formula & symmetry & theory & result \\
\hline
Bi12SiO20 & I23 & r2SCAN & DOS effective mass md* of the conduction band 2.4 m₀; CB effective density of states at 300 K 9.1e+19 cm⁻³; energy offset of the second conduction band from the first 0.00 eV; effective mass of a hole (m*h) 3.8 m₀; hole DOS mass mdh 5.7 m₀; valence-band effective DOS at 300 K 3.4e+20 cm⁻³ \\
PbEu3I8 & P3m1 & r²SCAN+rVV10 & DOS effective mass md* of the conduction band 0.58 m₀; CB effective density of states at 300 K 1.1e+19 cm⁻³; energy offset of the next same-spin conduction band 0.79 eV; E_CBM(opposite spin) − E_CBM 0.00 eV; effective mass of a hole (m*h) 19 m₀; hole DOS mass mdh 12 m₀ \\